a single W adatom on Cu(100) with a quarter monolayer of I was studied in r2SCAN+rVV10 (remark: the added element's arrangement is assumed), where its d(ad–Cu), shortest, most stable site equals 2.64 Å, its Δz from the clean surface's topmost atom, at the most stable binding site equals -0.12 Å, its Bader charge q in the most favorable site equals 0.85 e and its size of the adatom's Hirshfeld spin moment at its lowest-energy binding site equals 2.03 Bohr magnetons.